BEEF-vdW, on RPBE's structures gives the (100) face of A15 SnZr<sub>3</sub> a H adsorption energy (BEEF-vdW) of -0.89 eV.

BEEF-vdW, on RPBE's structures gives the (11-2) surface of Co3AlSi5 [C2/c] a H adsorption energy (BEEF-vdW) of -0.47 eV, a S adsorption energy (BEEF-vdW) of -1.45 eV and an E<sub>ads</sub>(H) − E<sub>ads</sub>(S) (BEEF-vdW) of 0.99 eV.

BEEF-vdW, on RPBE's structures predicts that the (010) surface of ZrTi2N3 [Immm] has a H adsorption energy (BEEF-vdW) of 0.03 eV.

BEEF-vdW, on RPBE's structures predicts that the (0001) face of Mo<sub>2</sub>Ge<sub>2</sub>C [P6<sub>3</sub>/mmc, #194] (slab: large) has a H adsorption energy (BEEF-vdW) of -0.17 eV, a N adsorption energy (BEEF-vdW) of 0.05 eV and an E<sub>ads</sub>(H) − E<sub>ads</sub>(N) (BEEF-vdW) of -0.22 eV.

BEEF-vdW, on RPBE's structures predicts that the (100) surface of B20 RhSi [P213] has a H adsorption energy (BEEF-vdW) of 0.19 eV, a ΔE_CO* (BEEF-vdW) of -1.23 eV and a BEEF-vdW adsorption energy of H relative to that of CO of 1.42 eV.

BEEF-vdW, on RPBE's structures gives the (111) face of PdLi<sub>3</sub> [Fm-3m, #225] a H adsorption energy (BEEF-vdW) of -0.39 eV, a S adsorption energy (BEEF-vdW) of -2.79 eV and an E<sub>ads</sub>(H) − E<sub>ads</sub>(S) (BEEF-vdW) of 2.40 eV.

BEEF-vdW, on RPBE's structures gives the (10-10) face of D019 SnFe<sub>3</sub> a H adsorption energy (BEEF-vdW) of -0.38 eV, an O adsorption energy (BEEF-vdW) of -0.32 eV and an E<sub>ads</sub>(H) − E<sub>ads</sub>(O) (BEEF-vdW) of -0.06 eV.

BEEF-vdW, on RPBE's structures gives the (131) face of Zr<sub>3</sub>ON [C2/m, #12] (slab: large) a H adsorption energy (BEEF-vdW) of -0.60 eV.